Nb₄Ta₂C₃ in C2/m, monoclinic / DFT (LDA) / density of states within about 0.2 eV of the Fermi energy: 0.387 states/eV per atom / G_Hill: 94.84 GPa / VRH Young's modulus: 253.2 GPa
MoTaN₂ in P3, trigonal, tin-on-molybdenum substitution (site 2 of 3), 1 in every 9 substituted / r2SCAN+SOC (remark: doubtful: it includes the strain energy of another functional's geometry) / ΔE_sub: 3.34 eV
Zn4S3Se in Cm, (010) surface, 7.7 Å film / DFT (PBEsol) / nearest-neighbor distance averaged over all atoms: 2.283 angstrom / vertical distance between the film's topmost and bottommost nuclei: 6.407 angstrom / minimum interatomic distance: 2.233 angstrom
Co₂NiGe₂ in P3m1, trigonal / DFT (LDA) / a: 3.829 angstrom / c-axis lattice parameter: 4.791 angstrom / density ρ: 8.784 g/cm3 / nearest-neighbor distance averaged over all atoms: 2.306 angstrom / minimum interatomic distance: 2.217 angstrom
Cd2MgS3 in P3m1, neutral Mg vacancy, 24-atom cell / DFT (r2SCAN) (remark: doubtful: the moment doesn't fit the electron count, so bands are partly filled on this k-mesh) / net μ_spin per cell: 1.838 μB / maximum local spin moment: 0.267 μB
AlBN2 in R3m, (11-20) surface, 4.3 Å film / DFT (LDA) / E_vac − E_VBM: 5.06 eV
GaInSeTe in R3m, rhombohedral, free-standing 2D crystal, 1 ML / HSE06@PBE (remark: doubtful) / E_vac − E_VBM: 5.80 eV
TlCsClI(110) surface in P4mm, tetragonal, film 13.7 angstroms in thickness / MACE-MPA-0+D3(BJ) (machine-learned potential) / γ_surf: 0.16 J m⁻²
AlGaScInO₆ in Cm, monoclinic / WC (remark: doubtful: it includes the strain energy of another functional's geometry) / ΔHf: -2.53 eV/atom
SnHfS₄(110) surface in Imma, orthorhombic, film 5.1 angstroms in thickness / HSE06@PBE / E_vac − E_VBM: 6.62 eV
MgS, thin film exposing the (001) face, ~10 Å thick, outermost Mg replaced by Cd / DFT (r2SCAN) / E_vac − E_VBM: 4.98 eV
GeSb₂Te₄ in R-3m, rhombohedral, indium-on-germanium substitution, 1 in every 4 substituted / DFT (PBEsol) / density of states within about 0.4 eV of the Fermi energy: 0.447 states/eV per atom
SiSn in F-43m, (110) surface, 4.3 Å film, hydrogen-capped / HSE06@PBE / E_vac − E_VBM: 5.34 eV
BiHg₂K₂Sb in P-6m2, hexagonal, neutral antisite bismuth on the antimony sublattice, supercell size: 24 atoms, reference: pure elements / revPBE (remark: doubtful: it includes the strain energy of another functional's geometry) / formation energy E_f: 0.32 eV
WGeSi in C2/m, neutral Si-on-Ge antisite, 36-atom cell / DFT (PBEsol) / density of states within about 0.4 eV of the Fermi energy: 0.195 states/eV per atom
NbTaP₂ in Cm, monoclinic, neutral vacancy on the phosphorus sublattice (site 4 of 6), supercell size: 36 atoms / DFT (PBEsol) / density of states within about 0.4 eV of the Fermi energy: 0.308 states/eV per atom